r2SCAN ΔSCF on r2SCAN+rVV10 geometries gives a surface Ru atom (bonded to 2 H, O and 9 Ru; 1.1 Å below the adsorbate-free surface's top heavy atom) beside reacted AsH3 (split into As (on Ru) and 3 × H (on Ru)) on Ru(0001) slab with an ordered (2×2) overlayer of O adatoms in threefold hcp positions (¼ monolayer) (areal coverage of 0.99 per square nanometer) (remark: its lab check passed, but had no case like this; other products may be lower) a core-level Ru 3d5/2 binding energy (from the Fermi level, calibrated to one measured line) of 280.00 eV, a core-level Ru 3d5/2 binding-energy shift (relative to the substrate's own line) of 0.01 eV, an initial-state part of the Ru 3d5/2 shift (relative to the substrate's own line) of 0.13 eV and a final-state (screening) part of the Ru 3d5/2 shift (relative to the substrate's own line) of -0.12 eV.
PBEsol ΔSCF on r2SCAN+rVV10 geometries predicts that a surface Ru atom (bonded to H, 6 Al and 4 Ru, and to C of the adsorbate; 0.1 Å above the adsorbate-free surface's top heavy atom) beside intact adsorbed pyridine on clean (110)-oriented RuAl surface (areal coverage of 1.00 per square nanometer) (remark: its lab check passed, but had no case like this; its calibration, in a metal, may not carry over) has a core-level Ru 3d5/2 binding energy (from the Fermi level, calibrated to one measured line) of 278.80 eV.
PBEsol ΔSCF on r2SCAN+rVV10 geometries gives a Ru atom (bonded to 10 C, and to In of the surface) of intact adsorbed RuCp2 on clean surface of InGaZnO4 in the amorphous phase (areal coverage of 0.86 per square nanometer) (remark: its lab check passed, but had no case like this; one small patch, and a learned potential made the glass; its calibration, in a metal, may not carry over; a bond of the surface opens; less sure for a transition metal in a compound) a core-level Ru 3d5/2 binding energy (from the vacuum level of the adsorbate-free surface, calibrated to one measured line) of 287.24 eV.
r2SCAN ΔSCF on r2SCAN+rVV10 geometries predicts that a Ru atom (in C8H8O2Ru; bonded to 6 C, and to O of the surface) of the adsorbed product of the step Ru(chd)(CO)3 → Ru(chd)(CO)2* + CO (chd = 1,3-cyclohexadiene) on α-cristobalite SiO2(101) with 4.9 single silanols per nm² (coverage 0.61 per nm²) (remark: its lab check passed, but had no case like this; its calibration, in a metal, may not carry over; the product may have lower forms; less sure for a transition metal in a compound) has a core-level Ru 3d5/2 binding energy (from the vacuum level of the adsorbate-free surface, calibrated to one measured line) of 286.48 eV.
r2SCAN ΔSCF on r2SCAN+rVV10 geometries gives a Ru atom (bonded to H and 10 C) of intact adsorbed Ru(EtCp)2 on p(2×2)-O/Ir(111) (0.25 ML, fcc hollow) (areal coverage of 0.98 per square nanometer) (remark: its lab check passed, but had no case like this; partly dissociated, with a bond stretched by over 18%; its calibration, in a metal, may not carry over; less sure for a transition metal in a compound) a core-level Ru 3d5/2 binding energy (from the Fermi level, calibrated to one measured line) of 280.69 eV.